Simulation summary

At the DFT (r2SCAN) level, orthorhombic Co9Al2Ga [No. 71] shows a ΔH_mix relative to Co3Al (Fm-3m) and Co3Ga (Fm-3m) of -1.128 meV atom⁻¹, a Poisson's ratio from the Hill-averaged bulk and shear moduli of 0.287, a polycrystalline longitudinal elastic wave velocity v_l of 6.207 km/s, a shear sound speed (polycrystalline) of 3.392 km/s and a Debye temperature from elastic wave velocities of 501.0 K.